Task: estimate the r2SCAN result for B2 LiTl.
Answer: d<sub>NN</sub>(Li–Tl) 2.98 Å

Q: What does r2SCAN+rVV10 give for UHIBr (space group R3m)?
A: The mean Bader charge on uranium atoms is 1.85 e, the mean Bader charge on hydrogen atoms is -0.61 e, the mean Bader charge on iodine atoms is -0.57 e and the mean Bader charge on bromine atoms is -0.66 e.